DFT results

The reaction Ge-Se + HCl → Ge-Cl + H-Se of one molecule with one Ge-Se bond in vitreous GeSe₂ (in the reactant complex for cleavage of one typical Ge–Se bond (length 2.35 Å, Ge–Se–Ge angle 107°, Ge center bound to 4 Se, departing Se to 2 Ge)) was studied in r²SCAN+rVV10 (remark: a learned potential made the glass), where its internuclear distance r between the attacked germanium and the leaving selenium equals 2.36 angstrom, its separation between the Ge under attack and the incoming molecule's Cl equals 4.10 angstrom, its Cl(molecule)–H(transferred) distance equals 1.32 angstrom and its leaving Se–transferred H separation equals 5.38 angstrom.